First-principles data

Task: estimate the DFT-HSE06 result for Hf replacing Ga next to a Ga monovacancy (HfGa–VGa) in monoclinic Ga₂O₃ (charge 0, spin 1, on the Ga site with 4 O at a mean 1.84 Å and the Ga site with 4 O at a mean 1.84 Å, about C2h symmetry, nucleus: Ga with 4 O at 1.83 to 1.88 Å, 3.28 Å from the atom with the most spin, mean of 4 alike).
Answer: ⁶⁹Ga nuclear quadrupole coupling eQV_zz/h 15.3 MHz, η_EFG 0.49 and spin-up minus spin-down electron count in the atom's Voronoi cell -0.001 electrons

Q: What does HSE06 on r2SCAN geometries give for a Zn atom (neighbours O at 1.86 and 1.94 Å; H at 1.65 Å; nearest metal Ga at 2.68 Å; 1.58 Å from the defect) at an O vacancy holding one H (charge 0; as H on metal; the missing O was bonded to 1 Ga and 3 Zn; nearest metals Zn at 1.6 Å, Ga at 1.9 Å, Zn at 2.3 Å, Zn at 2.3 Å and Ga at 3.2 Å) in amorphous Ga-Zn-O with Ga:Zn = 1:5 (remark: a learned potential made the glass; it may ionize in a larger cell; this form is never the stable one in HSE06)?
A: The site-projected s spin magnetisation (PAW sphere) is -0.007 electrons, the p-orbital spin population in the atom's PAW sphere is 0.009 electrons and the d-orbital spin population in the atom's PAW sphere is 0.034 electrons.

Q: What does optB86b-vdW on r2SCAN geometries give for Mo replacing Si (MoSi) in Ti₃SiC₂ (P6₃/mmc) (remark: not checked against measurements)?
A: The solution energy of Mo relative to bulk Mo and bulk Si is 1.83 eV.

Task: estimate the G0W0@ωB97X-D3(BJ)//ωB97X-D3(BJ) result for gaseous GaMe2(OH2) (name: aquadimethylgallium) (remark: not checked against measurements).
Answer: E_B of occupied level 7 (numbered from the HOMO, degenerate levels grouped) 13.6 eV, E_B of occupied level 8 (numbered from the HOMO, degenerate levels grouped) 14.1 eV, E_B of occupied level 9 (numbered from the HOMO, degenerate levels grouped) 16.0 eV, E_B of occupied level 10 (numbered from the HOMO, degenerate levels grouped) 19.9 eV, E_B of occupied level 11 (numbered from the HOMO, degenerate levels grouped) 21.4 eV and E_B of occupied level 12 (numbered from the HOMO, degenerate levels grouped) 21.7 eV

Task: estimate the r2SCAN molecular dynamics result for the recoil ejection of MoCl from the surface of initially clean Mo(100) with 1.3 Cl atoms added per nm² (collective kick of the MoCl unit (shared ligands in) along the surface normal, outward, 9 Mo–Mo and 1 Cl–Mo bonds to the surface, Mo at −2.11 Å relative to the highest atom, 0.79 nm² cell, 0 K, one 8.232 eV trajectory).
Answer: PE gain (t = 171.19 fs) 6.69 eV, PE gain (t = 220.31 fs) 7.00 eV and PE gain (t = 287.29 fs) 6.95 eV

Q: What does DFT-PBEsol give for the band of the rock of CH3 bonded to C (mixed with the rock of CH2 bonded to C and N; the lower in wavenumber of 2 such; one mode per cell) at the reacting site after the step O-H* + Hf(NEtMe)4 → O-Hf(NEtMe)3* + HNEtMe on Ge(100)-(2×1), with one OH and one H on each dimer, and every OH on the same side of the row (1.3 nm² cell) (remark: not checked against measurements; the product may have lower forms)?
A: The infrared band strength per cell for out-of-plane polarisation is 0.0 km/mol.

Task: estimate the PBEsol on HSE06 geometries result for Ga replacing In next to interstitial O (Ga_In–Oᵢ) in c-In₂O₃ (charge +1, spin 1/2, on the In site with 6 O at a mean 2.19 Å, about C1 symmetry, nucleus: In with 6 O at 2.09 to 2.23 Å, 3.17 Å from the atom with the most spin).
Answer: C_Q(¹¹⁵In) 167 MHz and spin-up minus spin-down electron count in the atom's Voronoi cell 0.000 electrons

Task: estimate the ωB97M-V/SMD//B3LYP-D4 result for the aqueous-phase reaction H₂O₂ + Si(OH)₃(OS(O)₂(OH)) → H₂SO₄ + Si(OH)₃(OOH) (1 M undissociated species in pure water, implicit solvent only) (remark: checked against only a few measurements).
Answer: ΔG_rxn at 25 °C 9.4 kJ/mol and electronic reaction energy 18.1 kJ/mol

Q: What does HSE06 on r2SCAN geometries give for an O atom (bonded to 3 In and 1 Ga; to 2 In and 1 Ga without the defect; 3.16 Å from the defect) at an O vacancy holding one H (charge -1; as H on metal; the missing O was bonded to 1 In and 2 Ga; nearest metals Ga at 1.7 Å, In at 1.9 Å, Ga at 2.1 Å, Ga at 3.1 Å and Ga at 3.6 Å) in amorphous In-Ga oxide (In:Ga = 1:5) (remark: such values missed their lab check; a learned potential made the glass; metals trap two of the electrons, and in HSE06 such forms are almost never as stable as charge +1)?
A: The nuclear quadrupole coupling constant C_Q of ¹⁷O is -3.75 MHz.

Task: estimate the DFT (LDA) result for cubic zinc-blende AlN with 16.7% of the cations substituted by Be and 16.7% by Sn (fully relaxed, single Al₃₂Be₈Sn₈N₄₈ SQS) (remark: not checked against measurements).
Answer: energy difference from the wurtzite phase, E − E_wurtzite 6.7 meV per formula unit

Task: estimate the RPBE//rev-vdW-DF2 result for atomic H adsorbed on Ir(211) precovered with 1.6 (EtCp) per nm² (1.82 nm² cell) (remark: the same calculation in rev-vdW-DF2 missed its lab check on clean surfaces).
Answer: energy of formation from H₂(g) -0.64 eV

Task: estimate the HSE06 ΔSCF on r2SCAN+rVV10 geometries result for an N atom (in C16H41HfN4; bonded to 2 C and Hf; one of 3 alike) of reacted Hf(NEt2)4 (turned into C16H41HfN4 (with H from the slab, on O)) on OH/H-terminated Si(100)-(2×1) (one of each per dimer, all OH on the same side of the dimer row) (adsorbed at a surface density of 0.42 × 10¹⁴ per cm²) (remark: not checked against measurements; the surface is metastable, as it has a lower form; other products may be lower).
Answer: N 1s binding-energy shift relative to gas-phase Hf(NEt2)4 (N bonded to 2 C and Hf) -0.53 eV

Task: estimate the r2SCAN+rVV10 result for the etch step *La + *OH + HCl(g) → *La-Cl + H2O(g) (HCl turning OH into H2O) on hydroxylated hexagonal La2O3(0001), with 10.0 OH per nm² (1.20 nm² surface cell) (remark: the surface has many forms, and lower ones may exist; the surface is metastable, as it has a lower form).
Answer: Δμ_⊥ per cell (outward positive, post-step minus pre-step surface, any gas product gone) -0.21 e Å

Task: estimate the transition-state theory with Eckart tunneling on PBE0-D3(BJ)//ωB97X-D3(BJ) result for the vapor-phase conversion of HfCl₄ and SiF₄ into HfCl₃F and SiClF₃ by exchange of ligands (remark: not checked against measurements; part of the path wasn't followed, so the barrier may be higher).
Answer: log₁₀ of the rate coefficient in cm³ molecule⁻¹ s⁻¹ at 100 °C in the high-pressure limit -23.6, log₁₀ of the rate coefficient in cm³ molecule⁻¹ s⁻¹ at 200 °C in the high-pressure limit -21.5, log₁₀ of the rate coefficient in cm³ molecule⁻¹ s⁻¹ at 300 °C in the high-pressure limit -20.2 and log₁₀ of the rate coefficient in cm³ molecule⁻¹ s⁻¹ at 400 °C in the high-pressure limit -19.2

Q: What does transition-state theory on r2SCAN+rVV10 with PBEsol's prefactor give for Ni/Rh(100), single adatom at a close-packed step (remark: this method missed its lab check on barriers; the program warned about an electronic state; the slab's magnetism may be an artefact; the prefactor is assumed, and may be tenfold off)?
A: The frequency per pathway of exchange descent at the step edge at 25 °C is 7.2e-07 s⁻¹, the frequency per pathway of exchange descent at the step edge at 100 °C is 0.0041 s⁻¹, the frequency per pathway of exchange descent at the step edge at 250 °C is 77 s⁻¹ and the frequency per pathway of exchange descent at the step edge at 400 °C is 18000 s⁻¹.

Q: What does HSE06 ΔSCF on r2SCAN+rVV10 geometries give for a surface Hf atom (bonded to 6 O, and to N of the adsorbate; 2.9 Å below the adsorbate-free surface's top heavy atom) beside intact adsorbed Mo(NMe2)4 on amorphous HfO2 with 6.7 OH per nm² (coverage 0.84 per nm²) (remark: its lab check passed, but had no case like this; one small patch, and a learned potential made the glass; a lower magnetic state wasn't used; its calibration, in a metal, may not carry over; at best metastable, as a reacted form is lower; less sure, as electrons probably drifted into a level that the hole pulls down; less sure for a transition metal in a compound)?
A: The E_B(Hf 4f7/2) (adsorbate-free surface E_vac = 0, calibrated to one experimental line) is 20.94 eV.

Q: What does r2SCAN+rVV10 + harmonic transition-state theory on rescaled rev-vdW-DF2 geometries and vibrations give for O diffusing outward at the Ru(0001) surface (O coverage 15.7 nm⁻² (9 per cell), least strongly bound atom, lowest-energy site at depth 2.15–4.3 Å → lowest-energy subsurface site at depth ≤ 2.15 Å, others stay on the surface) (remark: not checked against measurements)?
A: The log₁₀ k (T = 200 °C, k in s⁻¹) is -0.8, the log₁₀ k (T = 300 °C, k in s⁻¹) is 1.7 and the log₁₀ k (T = 400 °C, k in s⁻¹) is 3.4.

Q: What does RPBE on r2SCAN geometries give for vacancy-mediated Pt diffusion in ZrC (Fm3̄m) (replacing zirconium, with a zirconium-site vacancy as its partner) (remark: not checked against measurements; a lower path may be missing; activation energies built on it missed their lab check)?
A: The migration barrier in all three dimensions is 5.60 eV and the highest saddle-point energy for solute jumps, relative to the most stable solute–vacancy pair is 4.06 eV.

Q: What does PBEsol on HSE06 geometries give for F replacing N next to Mn replacing Ga (FN–MnGa) in GaN (charge +1, spin 5/2, about Cs symmetry, nucleus: Ga with 4 N at 1.92 to 1.96 Å, 3.12 Å from the atom with the most spin, mean of 2 alike) (remark: the isotropic part lacks core polarization)?
A: The Fermi contact term for ⁶⁹Ga is 10.2 MHz and the axial hyperfine coupling constant b of ⁶⁹Ga (with A∥ = a + 2b) is 0.72 MHz.

Q: What does HSE06 on r2SCAN geometries give for an H atom (of a hydroxyl; nearest O at 0.980 and 1.98 Å; its O has Ga at 1.91 Å (which has 5 O), Ga at 1.95 Å (5 O)) at interstitial H (charge -1; as a hydroxyl; nearest metals Ga at 2.4 Å, Ga at 2.6 Å, Zn at 2.7 Å, Ga at 2.8 Å and In at 3.0 Å) in amorphous indium gallium zinc oxide with an atomic ratio of In:Ga:Zn = 1:4:1 (remark: such values missed their lab check, which had only other elements; a learned potential made the glass; it may ionize in a larger cell; metals trap two of the electrons, and in HSE06 such forms are almost never as stable as charge +1)?
A: The ²H quadrupole coupling constant C_Q is 0.251 MHz and the quadrupolar asymmetry is 0.07.

Q: What does DFT-HSE06 give for Ge replacing P (GeP) in InP (net magnetization 1 μB (q = 0), 0 μB (q = -1)) (remark: such values missed their lab check)?
A: The 1D effective phonon energy ħΩ, charge 0, 0/-1 CCD is 13 meV, the ΔE_rel at q = -1, initial geometry q = 0 is 0.22 eV, the electron–phonon coupling strength (Huang–Rhys factor) in charge state -1, from the geometry of charge state 0 is 12, the 1D effective phonon energy ħΩ, charge -1, 0/-1 CCD is 18 meV and the PL band width W(0 K) for electron capture by the 0 state is 0.17 eV.

Q: What does r2SCAN with HSE06 band edges give for Cr on Ga's site in Ga3AlP4 (P-43m) (an ordered alloy, in the growth that favours it most, with chemical potentials relative to the elements of -1.01 eV for Cr and -0.91 eV for Ga) (remark: not checked against measurements)?
A: The E_form at the VBM (q = +1) is 1.04 eV, the E_form at the VBM (q = 0) is 1.74 eV, the E_form at the VBM (q = -1) is 2.95 eV, the E_form at the VBM (q = -2) is 4.91 eV and the formation energy (E_F = E_g/2) is 1.74 eV.

Q: What does DD-r2SCAN give for C on N's site next to Ga on Al's site in wurtzite AlN (P63mc) (in its lowest form at each charge) (remark: not checked against measurements)?
A: The relaxation volume (charge state -1, electron reservoir at the VBM) is 6.2 Å³, the V_rel (q = -1, E_F = CBM) is -0.8 Å³, the slope of defect formation energy vs. (001) biaxial tensile strain, charge state -1, Fermi level at VBM is -237 meV/% and the dE^f/dε under [100] uniaxial tension, charge state -1, E_F = E_V is -84 meV/%.

Task: estimate the DD-r2SCAN result for a substitutional Se atom (SeC) in diamond (C) (net magnetization 1 μB (q = +1), 0 μB (q = 0)) (remark: such values missed their lab check).
Answer: PL band width W(0 K) for electron capture by the +1 state 0.31 eV and emission bandwidth at 0 K for hole capture by a center of charge 0 0.34 eV